Computed values

rev-vdW-DF2 run on amorphous SiO2 surface model (OH coverage = 4.1 nm⁻²), band of the Si-O stretch of O bonded to Mo and Si (mixed with the Si-O stretch of OH bonded to Si; 2 modes per cell) at the reacting site after the step O-H* + (O)2MoCl3* → (O)3MoCl2* + HCl (earlier: MoCl5 binds at O-H and loses Cl as HCl, then the grafted group loses Cl as HCl to another O-H), A_cell = 1.5 nm² (remark: one small patch, and a learned potential made the glass; the product may have lower forms) finished: average length of the stretching bonds = 1.647 Å